Computed values

Within r²SCAN, Rh on Zn's site in wurtzite ZnO (P63mc) (neutral, 3 unpaired electrons) is found to have a Rh–O interatomic distance (3 closest O neighbours) of 2.13 Å, a spring constant along the Rh–O axis for each of the 3 nearest O atoms of 5.9 eV/Å², a distance between Rh and its 4th closest O neighbour of 2.15 Å and a bond-stretching force constant k between Rh and its 4th closest O atom of 5.3 eV/Å².